First-principles data

Task: estimate the PBEsol result for TiTaAl4 (Amm2, orthorhombic) (uniaxial strain ε = -3% along [010]).
Answer: V/N 15.5 A^3/atom

Task: estimate the RPBE result for Pb2HfNbO6 (P4mm, tetragonal).
Answer: total DOS at the Fermi energy 0.524 states/eV per atom

Q: What does PBEsol give for LuAl3O6 (R3, rhombohedral)?
A: The formation enthalpy is -3.15 eV/atom.

Task: estimate the PBE result for CsGeI2Br (Pmmm, orthorhombic) (uniaxial strain ε = +2% along [100]).
Answer: calculated VBM–CBM gap 1.66 eV

Task: estimate the PBEsol result for PtNiSi (I-4m2, tetragonal).
Answer: V/N 13.8 A^3/atom

Q: What does PBE give for a two-dimensional (2D) nanosheet of ZrSnSe4 (ε_biax = +3% in plane)?
A: The average nearest-neighbor distance is 2.742 angstrom, the thickness between the outermost atoms is 3.101 angstrom, the shortest bond length from Se to its first coordination sphere is 2.726 angstrom and the maximum first-shell bond length around selenium is 2.843 angstrom.

Q: What does HSE06 give for SrPbSbI (Pmm2, orthorhombic) (lattice fixed to that of SrPbAsI)?
A: The calculated direct band gap is 1.532 eV.

Task: estimate the PBEsol result for Nb6TlIn (Pm-3, cubic) (lattice fixed to that of Nb6CdIn).
Answer: near-Fermi-level density of states (DOS, window half-width ≈ 0.2 eV) 1.475 states/eV per atom